Computed values

At the PBE+D3(BJ) level, a neutral Se vacancy in trigonal Se [P3121] (27-atom cell, from the pure elements) (remark: doubtful: it relaxed to a cell whose proportions differ from the given one's by over 8%) shows a defect formation energy of 1.41 eV.